DFT results

r²SCAN+rVV10 gives freestanding 2H-WS2 (monolayer, 2% biaxial tensile strain) with one W interstitial inside the sheet (remark: the same atoms are lower as another defect; not checked against measurements) an E_f(q = 0), μ_W = μ(bcc W) of 5.07 eV, an E_form of the neutral defect, W-rich of 5.07 eV and an E_form of the neutral defect, S-rich of 7.58 eV.
hybrid DFT (HSE06) predicts that F on Se's site beside a vacancy of Se in the same plane in free-standing monolayer 2H-WSe2 (remark: the same atoms are lower as another defect; not checked against measurements) has an E^f[D^0] with F2 gas and solid Se as reservoirs of 2.62 eV.
hybrid DFT (HSE06) gives Fe on Se's site in free-standing monolayer 2H-MoSe2 (remark: a hybrid suits the metal reservoir poorly; a lower bound, as the guest's own compounds aren't counted; not checked against measurements) a formation energy at q = 0 under molybdenum-rich conditions with body-centered cubic iron as the Fe source of 2.06 eV and a formation energy at q = 0 under selenium-rich conditions with body-centered cubic iron as the Fe source of 3.21 eV.
hybrid DFT (HSE06) predicts that substitutional defect Sn_Mo in an unsupported 2H-MoS2 sheet one monolayer thick (remark: a lower bound, as the guest's own compounds aren't counted; not checked against measurements) has an E_form (neutral, Mo-rich, α-Sn reservoir) of 5.69 eV and an E_form (neutral, S-rich, α-Sn reservoir) of 2.77 eV.